Calculated properties

When InI (space group Cmcm) is calculated with r2SCAN+rVV10, the rms displacement at 298 K (In, a) is 0.225 Å, the rms displacement at 298 K (In, b) is 0.185 Å, the rms displacement at 298 K (In, c) is 0.201 Å, the rms displacement at 298 K (I, a) is 0.154 Å, the rms displacement at 298 K (I, b) is 0.153 Å and the rms displacement at 298 K (I, c) is 0.159 Å.
We ran r2SCAN+U on MnCO₃ (space group P2/c, No. 13) and found that its rms displacement at 298 K (O, a) is 0.113 Å, its rms displacement at 298 K (O, b) is 0.100 Å and its rms displacement at 298 K (O, c) is 0.110 Å.
When AgAuS₂ (space group C2/m, No. 12) is calculated with r2SCAN+rVV10, the rms displacement at 298 K (S, a) is 0.141 Å, the rms displacement at 298 K (S, b) is 0.102 Å and the rms displacement at 298 K (S, c) is 0.122 Å.
We ran r2SCAN on Ca₃Al₂Si₂ (space group Immm, No. 71) and found that its rms displacement at 298 K (Ca, a) is 0.101 Å, its rms displacement at 298 K (Ca, b) is 0.101 Å, its rms displacement at 298 K (Ca, c) is 0.104 Å, its rms displacement at 298 K (Al, a) is 0.086 Å, its rms displacement at 298 K (Al, b) is 0.118 Å and its rms displacement at 298 K (Al, c) is 0.082 Å.